Task: estimate the DFT-r2SCAN result for Zr₃NiAl₂N in Fd3̄m.
Answer: mean Bader basin volume (Zr) 15.0 Å³, mean Bader basin volume (Ni) 22.9 Å³, mean Bader basin volume (Al) 14.3 Å³ and mean Bader basin volume (N) 12.0 Å³

Task: estimate the DFT-r2SCAN result for TiNbPd₆ in P4/mmm.
Answer: states at the Fermi level per eV per atom of its element (Ti 3d) 2.18, states at the Fermi level per eV per atom of its element (Nb 4d) 2.16 and states at the Fermi level per eV per atom of its element (Pd 4d) 0.22

Q: What does DFT-r2SCAN give for Cs3OsO5 in Cmcm?
A: The mean Bader basin volume (Cs) is 33.8 Å³, the mean Bader basin volume (Os) is 11.3 Å³ and the mean Bader basin volume (O) is 16.3 Å³.

Task: estimate the DFT-r2SCAN result for CuAsO₃ in R3̄.
Answer: electrons per atom (filled shells, O 2p) 4.8 and band centre from the Fermi level (filled shells, O 2p) -5.75 eV

Q: What does r²SCAN+rVV10 give for BaSn₂Te₃ in C2/c?
A: The elastic constant (C11) is 81.3 GPa, the elastic constant (C12) is 3.7 GPa, the elastic constant (C13) is 28.3 GPa, the elastic constant (C22) is 57.7 GPa, the elastic constant (C23) is 3.3 GPa and the elastic constant (C33) is 76.4 GPa.

Task: estimate the r²SCAN+rVV10 result for C11H10N4O3 in P-1.
Answer: distance to the next valence band 0.00 eV

Q: What does DFT-r2SCAN give for LaZn₂Al₃ in C2/m?
A: The electrons per atom (filled shells, Al 3p) is 2.4 and the band centre from the Fermi level (filled shells, Al 3p) is -3.69 eV.

Q: What does r²SCAN+rVV10 give for C₉H₁₁NOS in P1̄?
A: The bulk modulus is 11 GPa.